Simulation summary

r2SCAN+rVV10 run on Cs2NaBiCl6 [R-3] finished: effective mass of electrons = 0.68 m0
r2SCAN meta-GGA run on Mg5Pd4Pt [P4/mmm] finished: formation energy per atom = -0.75 eV/atom
r2SCAN meta-GGA run on Ca2Ag2Al3 [C2/m] finished: absorptive part of the interband relative permittivity at 0.5 eV = 81, absorptive part of the interband relative permittivity at 0.75 eV = 53, absorptive part of the interband relative permittivity at 1 eV = 31, absorptive part of the interband relative permittivity at 1.25 eV = 23, absorptive part of the interband relative permittivity at 1.5 eV = 20, absorptive part of the interband relative permittivity at 2 eV = 17
r2SCAN meta-GGA run on Zr3ZnAl3Ge2 [P-62m] finished: single-crystal elastic constant C11 = 192 GPa, single-crystal elastic constant C12 = 99.1 GPa, single-crystal elastic constant C13 = 82.8 GPa, single-crystal elastic constant C33 = 197 GPa, single-crystal elastic constant C44 = 86.5 GPa
r2SCAN meta-GGA run on Tb3Ni6Al2 [Im-3m] finished: bare plasma frequency ω_pl = 2.18 eV, r.m.s. Fermi speed = 2.19 ×10⁵ m/s, resistivity–mean free path product (ρλ) = 25.8 ×10⁻¹⁶ Ω m²
r2SCAN meta-GGA run on V4Ru5Ir [C2/m], 99Ru nuclear gamma resonance (NGR) spectrum finished: mean IS (vs. metallic Ru) = 0.04 mm/s
r2SCAN meta-GGA run on Ta5W3 [Cmmm] finished: bare plasma frequency ω_pl = 6.94 eV, r.m.s. Fermi speed = 5.90 ×10⁵ m/s, resistivity–mean free path product (ρλ) = 6.63 ×10⁻¹⁶ Ω m², smallest intraband plasma frequency = 6.36 eV, maximum Drude plasma frequency = 7.80 eV, electrical resistivity times electron mean free path (ρ·λ) for transport along the best axis = 5.32 ×10⁻¹⁶ Ω m²
r2SCAN meta-GGA run on Hf2MnRu [Fm-3m] finished: average net Bader charge per Hf atom = 1.35 e, average net Bader charge per Mn atom = -0.67 e, average net Bader charge per Ru atom = -2.03 e
r2SCAN meta-GGA run on Ca2Rh5GaGe2 [P4/mbm] finished: 4d orbital population per Rh atom (occupied states) = 8.5, centroid of the occupied Rh 4d PDOS (E_F = 0) = -2.46 eV, 4s orbital population per Ga atom (occupied states) = 1.2, centroid of the occupied Ga 4s PDOS (E_F = 0) = -6.97 eV, 4p orbital population per Ga atom (occupied states) = 2.2, centroid of the occupied Ga 4p PDOS (E_F = 0) = -3.09 eV
HSE06 hybrid DFT run on RbMgPO4 (rubidium magnesium phosphate) [Pna2_1] finished: calculated E_g = 6.29 eV
r2SCAN meta-GGA run on Y5HfZn6 [Immm] finished: spin contribution to the total magnetic moment with SOC = 0.00 μB per formula unit
r2SCAN meta-GGA run on Pd8AuIn2 [C2/m] finished: formation energy per atom = -0.35 eV/atom
r2SCAN+rVV10 run on r-BS [R-3m] finished: nearest-neighbour B–B distance = 1.70 Å, d_NN(B–S) = 1.95 Å
r2SCAN meta-GGA run on Zr2CoRu [P4/mmm] finished: V/N = 17.0 Å³ per atom
HSE06 hybrid DFT run on PbGe3S4 [Pm] finished: calculated E_g = 1.34 eV
r2SCAN meta-GGA run on MgHfZr [I4mm] finished: Fermi-level density of states = 0.55 per eV per atom